DD-RSH-CAM run on zincblende AlSb, cadmium replacing aluminum (Cd_Al) finished: Cd–Sb nearest-neighbour bond length for charge 0 = 2.74 Å, Cd off-site displacement, q = 0 = 0.08 Å, Cd–Sb nearest-neighbour bond length for charge -1 = 2.76 Å, Cd off-site displacement, q = -1 = 0.02 Å